DFT results

r²SCAN run on LaPd4Au (1 1 0) (F-43m) finished: surface energy = 1.31 J/m²
r²SCAN run on Pt3Bi2S2 (1 1 1) (I2_13) finished: surface energy = 0.68 J/m²
r²SCAN run on C15 HfCo2 (Fd-3m), (110) surface finished: surface energy = 2.63 J/m²
r²SCAN run on BeSiS3 (1 0 0) (P4_2/mcm) finished: surface energy = 0.36 J/m²